Calculated properties

Crystal & Space group & System & Theory & Remark & Result & observed \\
\hline
cobalt antimony sulfide (CoSbS) & Pbca & - & r²SCAN & - & formation energy -0.37 eV/atom & - \\
ZnBeO2 & I-42d & - & AFQMC on cohesion (with the RPA's size correction) & - & cohesive energy by AFQMC 4.925 eV per atom; share of the cohesive energy that comes from correlation 31 % & - \\
LiMo$_2$(PO$_4$)$_3$ & C2 & - & r2SCAN+U & - & density 3.44 g/cm³; energy above competing phases 8 meV/atom & - \\
strontium molybdenum sulfide SrMo$_6$S$_8$ & R-3 & - & r²SCAN & the magnetic order is undecided & largest atomic moment 0.16 μB; magnetisation 0.07 T; size of the spin polarisation at Fermi level 19 % & - \\
calcium platinum germanide CaPtGe & P2$_1$3 & (110)-oriented surface & r²SCAN & - & surface energy 1.00 J/m2 & - \\
Ca$_7$Zr(BO$_3$)$_6$ & R-3 & - & HSE06 & - & calculated least direct gap 6.27 eV & - \\
Fe$_{13}$Co$_2$ intermetallic & C2/m & (110)-oriented surface & r²SCAN & - & surface energy 2.67 J/m2 & - \\
MgAl$_2$SiN$_4$ (010) surface & Pmn2$_1$ & - & r²SCAN & - & surface energy 2.14 J/m2 & - \\
beryllium tin phosphide BeSnP$_2$ & I-42d & - & r²SCAN & - & density 3.96 g/cm³; energy above competing phases 5 meV/atom; cohesive energy 3.75 eV/atom & - \\
tantalum germanide TaGe & P2$_1$3 & - & r²SCAN & - & shear modulus 99 GPa; Young's modulus 252 GPa & - \\
monazite lanthanum chromate(V) & - & (001)-oriented surface & r²SCAN & - & surface energy 0.50 J/m2 & - \\
K$_2$Cu(SeO$_4$)$_2$·6H$_2$O & P2$_1$/c & - & r2SCAN+U+rVV10 & the magnetic order is undecided & net magnetic moment 0.03 μB/atom & - \\
CoNi$_3$ intermetallic & P6$_3$/mmc & double counting: fixed, bands: r2scan, kelvin: 600 & r2SCAN+DMFT at 600 K with a fixed double counting & - & magnetic ions' share of the states at the poorer edge of the gap by DMFT, taken as 0 if there is no gap or a wide band sets it 0.00 % & - \\
6H-Ba$_4$Ta$_2$O$_9$ (0001) surface & P6$_3$/m & - & r²SCAN & - & ionization energy 3.50 eV & - \\
silver gallium sulfide AgGa$_5$S$_8$ & P-42m & (001)-oriented surface & r²SCAN & - & surface energy 0.33 J/m2 & - \\
B2 YIr & Pm-3m & - & the RPA on a reaction (on r2SCAN's orbitals) & - & energy to give off solid Y by the RPA 0.94 eV per Y atom & - \\
BeSiP$_2$ (110) surface & I-42d & - & r²SCAN & - & surface energy 1.21 J/m2 & - \\
calcium titanium oxide Ca$_4$Ti$_4$O$_{11}$ & P1 & - & PBEsol+DMFT at 600 K & - & magnetic ions' share of the states at the poorer edge of the gap by DMFT, taken as 0 if there is no gap or a wide band sets it 0.00 % & - \\
lithium bismuth telluride Li$_8$Bi$_2$Te & Immm & - & HSE06 & - & calculated band gap 1.12 eV & - \\
HfFe3B2 & P6/mmm & - & r2SCAN with spin-orbit coupling, self-consistent & - & self-consistent anisotropy constant K in r2SCAN 1.16 MJ/m³; self-consistent anisotropy energy per magnetic atom in r2SCAN 0.152 meV & - \\
orthorhombic MnCoSi & Pnma & - & r²SCAN & - & largest atomic moment 3.37 μB; magnetisation 1.28 T; size of the spin polarisation at Fermi level 5 %; lead of parallel spins over the best other order 78 meV per magnetic atom & ordered moment 3 μB (TiNiSi type, for Mn, approximate) \\
strontium scandium fluoride Sr$_2$ScF$_7$ & P2$_1$/c & (10-2)-oriented surface & r²SCAN & - & surface energy 0.59 J/m2 & - \\
NdNiO3 & Pnma & (010) surface & r²SCAN & - & surface energy 1.79 J/m2 & - \\
MgV2O2F6 & P1 & - & a test of r2SCAN+U's magnetic order (no splitting calculated) & not an altermagnet & mean altermagnetic splitting in HSE06 0.000 eV & - \\